{"compound": "CsW2O2N3", "space_group": "P321", "method": "HSEsol", "E_f [eV/atom]": -1.04}
{"compound": "Cu3AlP2", "space_group": "P3m1, trigonal", "system": "spin-unpolarized", "method": "r2SCAN+rVV10", "E_f [eV/atom]": -0.28}
{"compound": "ZrMnP2S", "space_group": "P2_1/m, monoclinic", "method": "r2SCAN+rVV10", "E_f [eV/atom]": -0.94}
{"compound": "Ni4Pd", "space_group": "R-3m, rhombohedral", "method": "r2SCAN+rVV10", "E_f [eV/atom]": 0.07}
{"compound": "ScTi3N5", "space_group": "P-1", "method": "r2SCAN", "E_f [eV/atom]": -1.74}
{"compound": "Bi2PN", "space_group": "Cmc2_1, orthorhombic", "method": "r2SCAN+rVV10", "E_f [eV/atom]": 0.08}
{"compound": "La4NiSb5", "space_group": "Cmcm, orthorhombic", "method": "r2SCAN+rVV10", "E_f [eV/atom]": -1.22}
{"compound": "TaFe2As3", "space_group": "P2_1/m, monoclinic", "method": "r2SCAN+rVV10", "E_f [eV/atom]": -0.24}
{"compound": "Ba2InNbO6", "space_group": "Fm-3m, cubic", "method": "r2SCAN", "E_f [eV/atom]": -2.90}
{"compound": "Ag2CdGeO4", "space_group": "P-1, triclinic", "method": "r2SCAN", "E_f [eV/atom]": -1.07}
{"compound": "Ag2Ir2O5", "space_group": "Cm, monoclinic", "method": "r2SCAN", "E_f [eV/atom]": -0.65}
{"compound": "ordered Ba1.5Sr0.5MgIrO6", "space_group": "Pn-3m, cubic", "method": "r2SCAN", "E_f [eV/atom]": -2.31}
{"compound": "CoSnF4", "space_group": "I4/mcm, tetragonal", "method": "r2SCAN+U+rVV10", "E_f [eV/atom]": -2.24}
{"compound": "SrCa2BiN3", "space_group": "C2/m, monoclinic", "method": "r2SCAN", "E_f [eV/atom]": -0.81}
{"compound": "Mn2Co4SiP", "space_group": "P4/mmm, tetragonal", "method": "r2SCAN", "E_f [eV/atom]": -0.43}
{"compound": "Zn2ScAlS5", "space_group": "P3m1", "method": "optB86b-vdW", "E_f [eV/atom]": -1.20}
{"compound": "Ba2NbMoO6", "space_group": "P6_3/mmc, hexagonal", "method": "HSE06", "E_f [eV/atom]": -2.72}
{"compound": "Zr2WSe7", "space_group": "P1, triclinic", "method": "r2SCAN+rVV10", "E_f [eV/atom]": -1.07}
{"compound": "VMo", "space_group": "Pm-3m, cubic", "method": "r2SCAN", "E_f [eV/atom]": -0.13}
{"compound": "Ti7CrC8", "space_group": "Fm-3m, cubic", "method": "r2SCAN", "E_f [eV/atom]": -0.83}
{"compound": "CaNb4Pd2", "space_group": "P1, triclinic", "method": "r2SCAN", "E_f [eV/atom]": -0.27}
{"compound": "Ti4Mo2Fe7", "space_group": "R-3m", "method": "r2SCAN", "E_f [eV/atom]": -0.14}
{"compound": "MgNi3S4", "space_group": "R-3m", "method": "r2SCAN", "E_f [eV/atom]": -0.74}
{"compound": "AuSiNS", "space_group": "P2_1/c, monoclinic", "method": "r2SCAN+rVV10", "E_f [eV/atom]": -0.64}
{"compound": "Pb2ZrO5", "space_group": "I4/mmm, tetragonal", "method": "r2SCAN+rVV10", "E_f [eV/atom]": -2.02}
{"compound": "Mn2Fe2Ir2AlB2", "space_group": "Cmmm, orthorhombic", "method": "r2SCAN", "E_f [eV/atom]": -0.46}
{"compound": "Mn2PN3", "space_group": "Cmc2_1, orthorhombic", "method": "r2SCAN", "E_f [eV/atom]": -0.68}
{"compound": "Sr2IrO5", "space_group": "Pna2_1, orthorhombic", "method": "r2SCAN", "E_f [eV/atom]": -2.07}
{"compound": "Co(SO4)F", "space_group": "P-1", "method": "r2SCAN+U+rVV10", "E_f [eV/atom]": -1.52}
{"compound": "V12Si5O24", "space_group": "C2, monoclinic", "method": "r2SCAN+U", "E_f [eV/atom]": -2.56}
{"compound": "In2RuMoSe6", "space_group": "P1, triclinic", "method": "r2SCAN+rVV10", "E_f [eV/atom]": -0.59}
{"compound": "YMn4Sn", "space_group": "F-43m, cubic", "method": "r2SCAN", "E_f [eV/atom]": -0.11}